DFT results

r2SCAN+U run on Fe2V(PO4)3 [No. 15] (remark: without LO-TO splitting) finished: highest optical phonon frequency at Γ = 1209 cm^-1